First-principles data

r2SCAN run on Ag2MoO4 (silver molybdate) in Fd-3m, V_O^0, O-rich regime finished: ΔEf = 3.38 eV
r2SCAN run on maleevite (BaSi2B2O8), V_Si^0, Si-rich regime finished: ΔEf = 13.32 eV
r2SCAN run on strontium copper oxide Sr2CuO4 in I4/mmm, V_O^0, O-rich regime finished: ΔEf = -0.15 eV
r2SCAN run on HgMoO4 (mercury(II) molybdate) in C2/c, V_O^0, O-rich regime finished: ΔEf = 2.88 eV
r2SCAN run on sinhalite (MgAlBO4), V_B^0, B-rich regime finished: ΔEf = 10.24 eV
r2SCAN run on ZnSn(BO3)2 in R-3, V_O^0, O-rich regime finished: ΔEf = 5.42 eV
r2SCAN run on CaB2O4 (calcium metaborate) in Pbcn, V_Ca^0, Ca-rich regime finished: ΔEf = 11.93 eV